First-principles data

Experiment gives Ca3N2 (pseudo-hexagonal) a formation enthalpy of -105 kcal/mol (298 K). Within PBEsol, β-Ca3N2 is found to have a formation energy of -0.87 eV per atom.
Within PET-MAD-S 1.6 (machine-learned potential), PtPd3Te8 (platinum palladium telluride) [C2/m] (remark: doubtful: it includes the strain energy of another functional's geometry) is found to have a formation energy of -0.37 eV per atom.
intermetallic CoMg8 [P-62m] was studied in PET-OMat-S (machine-learned potential), where its formation energy equals 0.07 eV per atom.
Zn4CdS2Te3 [R3m] was studied in PBEsol+D3(BJ) (remark: doubtful: it includes the strain energy of another functional's geometry), where its formation energy equals -0.34 eV per atom.